According to B2GP-PLYP-D3(BJ)//ωB97X-D3(BJ), the gas-phase dissociative electron attachment e⁻ + [ZnBr2]2 → ZnBr2⁻ + ZnBr2 (remark: not checked against measurements) has a thermochemical threshold energy at 0 K of -0.25 eV. According to PBE0-D3(BJ)//ωB97X-D3(BJ), the gas-phase dissociative electron attachment e⁻ + InF3(C2H4) → InF2(C2H4) + F⁻ (remark: not checked against measurements) has a thermochemical threshold energy at 0 K of 1.27 eV. According to CCSD(T)//ωB97X-D3(BJ), the gas-phase dissociative ionization e⁻ + SiMe(SiH3) → SiMe⁺ + SiH3 + 2 e⁻ (remark: not checked against measurements) has a thermochemical threshold energy at 0 K of 9.58 eV. According to CCSD(T)//ωB97X-D3(BJ), dissociative ionization of gaseous IrCl(NH2) to IrCl⁺ + NH2 + 2e⁻ by electron impact (remark: not checked against measurements; a ground state's spin is unsure; spin-contaminated) has a thermochemical threshold energy at 0 K of 12.58 eV. At the ωB97M-V//ωB97X-D3(BJ) level, the gas-phase ion-pair formation e⁻ + SbO2(OH) → SbO2⁺ + OH⁻ + e⁻ (remark: not checked against measurements; unsure, as CCSD(T) disagrees; a ground state's spin is unsure) shows a thermochemical threshold energy at 0 K of 11.04 eV. According to r2SCAN-D4//ωB97X-D3(BJ), dissociative electron ionisation of an isolated WOBr molecule into WO⁺, atomic bromine and 2 outgoing electrons (remark: not checked against measurements) has a thermochemical threshold energy at 0 K of 11.94 eV. At the r2SCAN-D4//ωB97X-D3(BJ) level, the process e⁻ + HfF(OH)3 → HfF(OH)2⁻ + OH (DEA, gas phase) (remark: not checked against measurements) shows a thermochemical threshold energy at 0 K of 5.01 eV. At the PBE0-D3(BJ)//ωB97X-D3(BJ) level, the gas-phase dissociative electron attachment e⁻ + LiCp → Li + Cp⁻ (remark: not checked against measurements) shows a thermochemical threshold energy at 0 K of 1.79 eV. At the r2SCAN-D4//ωB97X-D3(BJ) level, the electron-impact fragmentation of PH3 gas into the cation PH2⁺ and the atomic anion H⁻ (remark: not checked against measurements) shows a thermochemical threshold energy at 0 K of 12.83 eV. According to PBE0-D3(BJ)//ωB97X-D3(BJ), H⁻ production by DEA to gas-phase CF3CH2OH with CF3CHOH as the neutral fragment (parent molecule: 2,2,2-trifluoroethanol) (remark: not checked against measurements) has a thermochemical threshold energy at 0 K of 3.30 eV. At the PBE0-D3(BJ)//ωB97X-D3(BJ) level, the gas-phase ion-pair formation e⁻ + SiH2(NsBu2) → SiH2⁻ + NsBu2⁺ (rearranged) + e⁻ (remark: not checked against measurements) shows a thermochemical threshold energy at 0 K of 6.27 eV. At the B2GP-PLYP-D3(BJ)//ωB97X-D3(BJ) level, the gas-phase dissociative ionization e⁻ + V(NMe2)4 → V(NMe2)3 + NMe2⁺ + 2 e⁻ (remark: not checked against measurements; a ground state's spin is unsure; the ion is taken intact, though it has a lower isomer) shows a thermochemical threshold energy at 0 K of 12.15 eV. At the B2GP-PLYP-D3(BJ)//ωB97X-D3(BJ) level, the gas-phase ion-pair formation e⁻ + Sb(vinyl)Cl2 → Sb(vinyl)Cl⁺ + Cl⁻ + e⁻ (remark: not checked against measurements) shows a thermochemical threshold energy at 0 K of 7.53 eV. According to B2GP-PLYP-D3(BJ)//ωB97X-D3(BJ), the gas-phase dissociative ionization e⁻ + GaEt2 → GaEt⁺ + C2H5 + 2 e⁻ (remark: not checked against measurements) has a thermochemical threshold energy at 0 K of 8.56 eV. At the ωB97M-V//ωB97X-D3(BJ) level, the gas-phase dissociative electron attachment e⁻ + OsH → Os⁻ + H (remark: not checked against measurements) shows a thermochemical threshold energy at 0 K of 1.84 eV. According to B2GP-PLYP-D3(BJ)//ωB97X-D3(BJ), the gas-phase dissociative electron attachment e⁻ + AsHPh → AsPh + H⁻ (remark: not checked against measurements) has a thermochemical threshold energy at 0 K of 2.30 eV.